Simulation summary

* Al₂GeSe in #122, Seᵢ center, growth conditions most conducive to defect formation: r2SCAN with HSE06 band edges (remark: further charges may be stable) defect formation energy E^f for a mid-gap Fermi level 2.87 eV
* Al₂TeSe₂ in #109, Te_Al center, growth conditions most conducive to defect formation: r2SCAN+rVV10 with HSE06 band edges (remark: further charges may be stable) defect formation energy E^f for a mid-gap Fermi level 1.59 eV
* In₂Ta₃Cl₉ in #12, V_Cl center, 4i site at (0.27, 0, 0.3), under the growth conditions most favorable for the defect: r2SCAN+rVV10 with HSE06 band edges defect formation energy E^f for a mid-gap Fermi level 1.46 eV
* Cd₃BeSe₄ in #215, Li_Cd center, growth conditions most conducive to defect formation: r2SCAN+rVV10 with HSE06 band edges (remark: further charges may be stable) defect formation energy E^f for a mid-gap Fermi level 0.14 eV
* Ba₅SnTe₆ in #12, Ba_Sn center, growth conditions most conducive to defect formation: r2SCAN+rVV10 with HSE06 band edges (remark: Its formation energy is below zero at every Fermi level, so either the crystal takes up this defect in bulk, or a competing phase that would limit it isn't listed) defect formation energy E^f for a mid-gap Fermi level -0.27 eV
* CuHg₂InS₄ in #31, Cu_In center, growth conditions most conducive to defect formation: r2SCAN with HSE06 band edges (remark: further charges may be stable) defect formation energy E^f for a mid-gap Fermi level 0.73 eV
* ScSbTe₃ in #62, Sb_Te center, growth environment most conducive to this defect, lattice site 4c (0.29, 0.25, 0.21): r2SCAN+rVV10 with HSE06 band edges defect formation energy E^f for a mid-gap Fermi level 0.52 eV
* Mg3BN3 in P4/mmm, interstitial N, in the growth that favours it most: r2SCAN with HSE06 band edges defect formation energy E^f for a mid-gap Fermi level 2.55 eV
* anti-CdCl2-type Cs₂O, N_O center, growth conditions most conducive to defect formation: r2SCAN+rVV10 with HSE06 band edges defect formation energy E^f for a mid-gap Fermi level 2.34 eV
* Pr₂O₂Te in #139, Prᵢ center, growth conditions most conducive to defect formation: r2SCAN with HSE06 band edges defect formation energy E^f for a mid-gap Fermi level 4.59 eV
* Fe₃Al₂Si₃ in #2, Ga_Si center, 2i site at (0.46, 0.59, 0.65), under the growth conditions most favorable for the defect: r2SCAN with HSE06 band edges (remark: further charges may be stable) defect formation energy E^f for a mid-gap Fermi level 0.03 eV
* Ag₃NbSe₂S₂ in #35, F_S center, growth conditions most conducive to defect formation: r2SCAN+rVV10 with HSE06 band edges defect formation energy E^f for a mid-gap Fermi level 2.32 eV
* 3R-YCuO₂, Hᵢ center, growth conditions most conducive to defect formation: r2SCAN with HSE06 band edges defect formation energy E^f for a mid-gap Fermi level 1.74 eV
* In₂TeO₆ in #150, Oᵢ center, growth conditions most conducive to defect formation: r2SCAN with HSE06 band edges defect formation energy E^f for a mid-gap Fermi level 3.53 eV
* ordered In₀.₇₅Al₀.₂₅Sb in #121, Si_Al center, growth conditions most conducive to defect formation: r2SCAN+rVV10 with HSE06 band edges defect formation energy E^f for a mid-gap Fermi level 0.67 eV
* MgPd₂PtO₆ in #65, V_Pt center, reservoirs: phases into which the host would decompose: r2SCAN with HSE06 band edges defect formation energy E^f for a mid-gap Fermi level 1.83 eV